Simulation summary

Mo₂Cr₂CN₃ in P3m1, trigonal; DFT-r2SCAN (remark: doubtful: it includes the strain energy of another functional's geometry); ΔHf: -0.4 eV/atom
NaZnHBr₂ in Pmmm, orthorhombic; DFT-PBEsol; ΔHf: -0.8 eV/atom
L12 NiPt₃ in Pm3̄m, cubic, (110)-plane biaxial strain: -1.2%; DFT-PBE; electronic DOS in a window of about ±0.4 eV centered on the Fermi energy: 1.433 states/eV per atom; maximum local spin moment: 0.882 μB
HfSn2GeO8 in Cmm2; DFT-r2SCAN; a: 6.622 Å; b lattice parameter: 6.660 Å; c-axis lattice parameter: 6.258 Å; ρ_calc: 7.420 g/cm³; avg. NN distance rNN: 1.970 Å